Computed values

r2SCAN meta-GGA run on LaMgAg in P-62m finished: calculated band gap = 0.0 eV
Boltzmann equation in r²SCAN run on ZrSi2O6 in C2/c finished: share of the lattice thermal conductivity that is tunnelling between modes at 600 K by the Boltzmann equation in r2SCAN = 12.82 %, ratio of the best direction's lattice thermal conductivity to the worst's at 600 K by the Boltzmann equation in r2SCAN = 1.69, lattice thermal conductivity in its worst direction at 600 K by the Boltzmann equation in r2SCAN = 3.55 W/(m K), mean width of the phonons, as a share of their frequency, at 600 K by the Boltzmann equation in r2SCAN = 2.71 %, mean lattice thermal conductivity in r2SCAN at 600 K = 4.43 W/(m K)